Computed values

Ru$_{2}$TiAl$_{3}$ in Amm2 was studied in r2SCAN, where its mean bond length at the Ti site for 14-fold coordination equals 2.832 Å.